| formula | space group | system | functional | remark | defect formation energy [eV] |
|---|---|---|---|---|---|
| monoclinic As1 Ga4 In2 P5 | Pm | neutral P vacancy (site 5 of 5), 24-atom cell, from the pure elements | DFT (PBEsol) | - | 2.5 |
| monoclinic S7 Se1 Sn4 | Pm | neutral S vacancy (site 4 of 7), 24-atom cell, from the pure elements | PET-OMat-S+D3(BJ) (machine-learned potential) | - | 1.8 |
| monoclinic Al3 As4 Ga1 | P2/m | neutral Al vacancy (site 1 of 3), 32-atom cell, from the pure elements | WC | doubtful: it includes the strain energy of another functional's geometry | 1.8 |
| trigonal Al1 Ga1 In4 N6 | P3m1 | neutral In vacancy (site 3 of 4), 36-atom cell, from the pure elements | WC | doubtful: it includes the strain energy of another functional's geometry | 6.2 |